Computed values

hybrid DFT (HSE06) predicts that Cu4AlGa2BS8 (C2) has a density of 4.051 g cm⁻³, a mean distance to the closest neighbouring atom of 2.170 Å, an a-axis lattice constant of 7.451 Å, a b-axis length of 10.14 Å, a lattice constant c of 7.466 Å and a ∠(a, c) of the conventional cell of 90.14 degrees. r2SCAN+D3(BJ) gives W2Re2MoS6Se4 (Cm) a density of 7.857 g cm⁻³, a mean distance to the closest neighbouring atom of 2.414 Å, an a-axis lattice constant of 15.79 Å, a b-axis length of 3.180 Å, a lattice constant c of 11.33 Å and a ∠(a, c) of the conventional cell of 93.19 degrees. DFT (r2SCAN) gives Sc4HfTiNb2Ge4 (I-42m) a density of 6.342 g cm⁻³, a mean distance to the closest neighbouring atom of 2.800 Å, an a-axis lattice constant of 5.590 Å, a lattice constant c of 14.79 Å, a mean bond length at the Ti site for 8-fold coordination of 2.786 Å and a mean bond length at the Hf site for 8-fold coordination of 2.807 Å. hybrid DFT (HSE06) gives Ba4SrPbCa2Se6S2 (P1) a density of 4.837 g cm⁻³, a mean distance to the closest neighbouring atom of 3.071 Å, an a-axis lattice constant of 8.914 Å, a b-axis length of 8.918 Å, a lattice constant c of 8.921 Å and a mean bond length at the Sr site for 6-fold coordination of 3.101 Å. DFT (r2SCAN) gives Ca3AgAu2PSb2 (Amm2) a density of 7.170 g cm⁻³, a mean distance to the closest neighbouring atom of 2.818 Å, an a-axis lattice constant of 4.452 Å, a b-axis length of 12.69 Å, a lattice constant c of 7.352 Å and a mean bond length at the Ag site for 12-fold coordination of 3.174 Å. DFT (r2SCAN) gives B3AlNAs2P (Amm2) a density of 4.162 g cm⁻³, a mean distance to the closest neighbouring atom of 1.864 Å, an a-axis lattice constant of 3.283 Å, a b-axis length of 6.547 Å, a lattice constant c of 9.439 Å and a mean bond length at the P site for 3-fold coordination of 2.033 Å. hybrid DFT (HSE06) predicts that BaCa3Sb2O (I4mm) has a density of 4.297 g cm⁻³, a mean distance to the closest neighbouring atom of 2.775 Å, an a-axis lattice constant of 4.778 Å, a lattice constant c of 17.50 Å and an average nearest-neighbor distance for calcium atoms of 2.379 Å. DFT (r2SCAN) gives Hg8Zn4Se6TeS5 (Cm) a density of 6.935 g cm⁻³, a mean distance to the closest neighbouring atom of 2.520 Å, an a-axis lattice constant of 42.31 Å, a b-axis length of 4.180 Å, a lattice constant c of 7.220 Å and a ∠(a, c) of the conventional cell of 99.76 degrees. DFT (r2SCAN) gives W4Ir3RhNi16 (P-43m) a density of 13.99 g cm⁻³, a mean distance to the closest neighbouring atom of 2.441 Å, an a-axis lattice constant of 6.538 Å, a mean bond length at the Rh site for 16-fold coordination of 2.742 Å and a mean bond length at the Ir site for 16-fold coordination of 2.740 Å. DFT (r2SCAN) predicts that Sc6IrTeSe (P-62c) has a density of 5.809 g cm⁻³, a mean distance to the closest neighbouring atom of 2.833 Å, an a-axis lattice constant of 7.621 Å, a lattice constant c of 7.599 Å, a mean bond length at the Te site for 9-fold coordination of 3.004 Å and a mean bond length at the Se site for 9-fold coordination of 2.979 Å. hybrid DFT (HSE06) predicts that Bi2LaAlO6 (R3) has a density of 7.767 g cm⁻³, a mean distance to the closest neighbouring atom of 2.057 Å, an a-axis lattice constant of 5.866 Å, a lattice constant c of 14.63 Å, a mean bond length at the Al site for 6-fold coordination of 1.975 Å and a mean bond length at the La site for 6-fold coordination of 2.402 Å. DFT (r2SCAN) predicts that W3Ta2MoAl2 (Pm) has a density of 13.86 g cm⁻³, a mean distance to the closest neighbouring atom of 2.583 Å, an a-axis lattice constant of 5.002 Å, a b-axis length of 5.050 Å, a lattice constant c of 5.044 Å and a ∠(a, c) of the conventional cell of 90.07 degrees. DFT (r2SCAN) predicts that In5AsP3Sb (P1) has a density of 5.130 g cm⁻³, a mean distance to the closest neighbouring atom of 2.595 Å, an a-axis lattice constant of 6.075 Å, a b-axis length of 7.427 Å, a lattice constant c of 7.437 Å and a mean bond length at the As site for 4-fold coordination of 2.647 Å. DFT (r2SCAN) gives La6As2S (C2/m) a density of 6.099 g cm⁻³, a mean distance to the closest neighbouring atom of 2.983 Å, an a-axis lattice constant of 14.13 Å, a b-axis length of 4.153 Å, a lattice constant c of 9.432 Å and a ∠(a, c) of the conventional cell of 92.41 degrees. DFT (r2SCAN) gives TiRh3Au5 (Imm2) a density of 15.49 g cm⁻³, a mean distance to the closest neighbouring atom of 2.711 Å, an a-axis lattice constant of 3.791 Å, a b-axis length of 8.769 Å, a lattice constant c of 8.651 Å and a mean bond length at the Rh site for 12-fold coordination of 2.828 Å. hybrid DFT (HSE06) predicts that Ba2SnSiS6 (C2) has a density of 3.704 g cm⁻³, a mean distance to the closest neighbouring atom of 2.406 Å, an a-axis lattice constant of 12.02 Å, a b-axis length of 9.324 Å, a lattice constant c of 4.914 Å and a ∠(a, c) of the conventional cell of 92.37 degrees. DFT (r2SCAN) predicts that La2ZnAg7 (Amm2) has a density of 8.162 g cm⁻³, a mean distance to the closest neighbouring atom of 2.732 Å, an a-axis lattice constant of 6.101 Å, a b-axis length of 6.891 Å, a lattice constant c of 10.63 Å and a mean bond length at the Zn site for 5-fold coordination of 2.598 Å. DFT (r2SCAN) predicts that FePd2Al4 (R-3m) has a density of 6.137 g cm⁻³, a mean distance to the closest neighbouring atom of 2.535 Å and a mean bond length at the Fe site for 14-fold coordination of 2.715 Å. DFT (r2SCAN) predicts that Sn4Ge3C (Cm) has a density of 5.809 g cm⁻³, a mean distance to the closest neighbouring atom of 2.336 Å, an a-axis lattice constant of 13.65 Å, a b-axis length of 4.132 Å, a lattice constant c of 7.238 Å and a ∠(a, c) of the conventional cell of 99.29 degrees. DFT (PBEsol) gives La8N2P4BiSb (Amm2) a density of 5.960 g cm⁻³, a mean distance to the closest neighbouring atom of 2.682 Å, an a-axis lattice constant of 14.59 Å, a b-axis length of 4.200 Å, a lattice constant c of 14.50 Å and a mean bond length at the Bi site for 6-fold coordination of 3.432 Å. DFT (r2SCAN) gives La4PtNiPd2 (Pmm2) a density of 8.537 g cm⁻³, a mean distance to the closest neighbouring atom of 2.990 Å, an a-axis lattice constant of 3.960 Å, a b-axis length of 4.572 Å, a lattice constant c of 10.98 Å and a mean bond length at the Pd site for 9-fold coordination of 3.073 Å. r2SCAN+rVV10 gives Zn2TeSe (P4mm) a density of 5.644 g cm⁻³, a mean distance to the closest neighbouring atom of 2.565 Å, a mean bond length at the Te site for 4-fold coordination of 2.671 Å and a mean bond length at the Se site for 4-fold coordination of 2.530 Å. rev-vdW-DF2 predicts that Sn2TiTe3Se3 (P1) has a density of 5.958 g cm⁻³, a mean distance to the closest neighbouring atom of 2.692 Å, an a-axis lattice constant of 5.935 Å, a b-axis length of 6.951 Å, a lattice constant c of 7.018 Å and a mean bond length at the Se site for 3-fold coordination of 2.726 Å. r2SCAN+D3(BJ) predicts that ZrTi3Se8 (P-3m1) has a density of 5.279 g cm⁻³, a mean distance to the closest neighbouring atom of 2.570 Å, an a-axis lattice constant of 7.210 Å, a lattice constant c of 6.055 Å, a mean bond length at the Ti site for 6-fold coordination of 2.562 Å and a mean bond length at the Zr site for 6-fold coordination of 2.653 Å. r2SCAN+D3(BJ) predicts that SbAs5S3Se6 (Cm) has a density of 5.119 g cm⁻³, a mean distance to the closest neighbouring atom of 2.577 Å, an a-axis lattice constant of 6.531 Å, a b-axis length of 11.29 Å, a lattice constant c of 9.636 Å and a ∠(a, c) of the conventional cell of 103.1 degrees. r2SCAN+D3(BJ) predicts that InGaAl2Se6 (Cm) has a density of 4.851 g cm⁻³, a mean distance to the closest neighbouring atom of 2.426 Å, an a-axis lattice constant of 19.98 Å, a b-axis length of 3.859 Å, a lattice constant c of 6.326 Å and a ∠(a, c) of the conventional cell of 91.03 degrees. DFT (r2SCAN) gives Zr3N2 (R-3c) a density of 6.922 g cm⁻³, a mean distance to the closest neighbouring atom of 2.267 Å, an a-axis lattice constant of 5.649 Å, a lattice constant c of 15.71 Å and a mean bond length at the N site for 6-fold coordination of 2.286 Å. DFT (r2SCAN) predicts that MoW3Si4Ge4 (Immm) has a density of 10.20 g cm⁻³, a mean distance to the closest neighbouring atom of 2.620 Å, an a-axis lattice constant of 4.629 Å, a b-axis length of 7.994 Å, a lattice constant c of 9.240 Å and a mean bond length at the Mo site for 10-fold coordination of 2.664 Å. DFT (r2SCAN) gives CdPtGe (Pnma) a density of 11.74 g cm⁻³, a mean distance to the closest neighbouring atom of 2.661 Å, an a-axis lattice constant of 6.773 Å, a b-axis length of 3.876 Å, a lattice constant c of 8.190 Å and a mean bond length at the Ge site for 4-fold coordination of 2.577 Å. DFT (r2SCAN) gives Ba3SrZn3F14 (P31m) a density of 5.120 g cm⁻³, a mean distance to the closest neighbouring atom of 2.163 Å, an a-axis lattice constant of 7.015 Å, a lattice constant c of 7.318 Å, a mean bond length at the Sr site for 9-fold coordination of 2.550 Å and a mean bond length at the Ba site for 9-fold coordination of 2.726 Å. DFT (r2SCAN) predicts that Zr6ON3 (R3) has a density of 6.955 g cm⁻³, a mean distance to the closest neighbouring atom of 2.261 Å, an a-axis lattice constant of 5.651 Å, a lattice constant c of 15.68 Å, a mean bond length at the O site for 6-fold coordination of 2.309 Å and a mean bond length at the N site for 6-fold coordination of 2.279 Å. DFT (r2SCAN) predicts that In4SeS (C2/m) has a density of 6.097 g cm⁻³, a mean distance to the closest neighbouring atom of 2.828 Å, an a-axis lattice constant of 12.70 Å, a b-axis length of 4.055 Å, a lattice constant c of 12.06 Å and a ∠(a, c) of the conventional cell of 90.05 degrees.